HISS run on Se substituted for the threefold N of a dangling bond backed by two Si and one Al, near the interface of Si3N4 with the polar faces of Al0.25Ga0.75N, d = 1.1 Å into a-Si3N4 from the metal-polar (0001) Al0.25Ga0.75N interface (#1) (remark: one site in one model; shallow levels aren't counted; the defect moves or rebonds away from this site; the carrier is trapped on other atoms nearby) finished: equilibrium charge state with E_F = E_VBM of Al0.25Ga0.75N = 2 e, stable charge state at the CBM of Al0.25Ga0.75N = 0.00 e
HISS run on Se substituted for the threefold N of a dangling bond backed by two Ga and one Al, near the interface of SiO2 with the polar faces of Al0.25Ga0.75N, d = 1.1 Å into Al0.25Ga0.75N, interface 2: N-polar Al0.25Ga0.75N(000-1)/SiO2 (remark: one site in one model; shallow levels aren't counted; a charge that is stable in HSE06 wasn't tried in r2SCAN; its depth differs with its charge) finished: equilibrium charge state with E_F = E_VBM of Al0.25Ga0.75N = 2 e, stable charge state at the CBM of Al0.25Ga0.75N = 0.00 e